MGGAC predicts that Cu<sub>3</sub>PS<sub>4</sub> (copper thiophosphate) (space group P-43m) has an electronic density of states near the Fermi level (within about 0.4 eV) of 0.111 states/eV per atom.

optB86b-vdW predicts that Se-site Br (next to 3 Pt) in Pt<sub>3</sub>NiSe<sub>8</sub> (space group R-3m) (sublattice concentration 1/32) has an electronic density of states near the Fermi level (within about 0.4 eV) of 0.294 states/eV per atom.

LDA (VWN) gives Hf-site Mo (next to 6 Hf and 8 Mn) in Hf<sub>3</sub>Mn<sub>2</sub>Ir (space group P4/mmm) (dopant: Mo, 16.7%) an electronic density of states near the Fermi level (within about 0.4 eV) of 0.565 states/eV per atom, a total magnetization of the cell of 0.000 μB and a maximum site-projected spin moment of 0.000 μB.

v2-sregTM predicts that Be<sub>12</sub>Pd (space group I4/mmm) has an electronic density of states near the Fermi level (within about 0.4 eV) of 0.162 states/eV per atom.